We ran r²SCAN+rVV10 on SrNi2As2 [I4/mmm] and found that its ΔHf is -0.7 eV/atom.